DFT results

We ran PET-OMat-S (machine-learned potential) on orthorhombic Hf$_5$ZrFeAs$_2$ (Amm2, no. 38) and found that its polycrystalline transverse sound velocity is 2.301 km/s and its Debye temperature derived from elastic moduli is 287.1 K. When Ba2Sr4N3H3 (C2/m) is calculated with PBEsol, the polycrystalline transverse sound velocity is 2.270 km/s and the Debye temperature derived from elastic moduli is 276.9 K.